Simulation summary

hcp Ru asymmetric 86° GB (8 -9 1 5)/(4 -3 -1 -15) with interstitial O, site ranked 105 of 143 from the most stable by a learned potential, 0.97 solute atoms per nm²
functional: RPBE
remark: not checked against measurements
segregation energy relative to the most stable bulk Ru site (negative = bound): -0.93 eV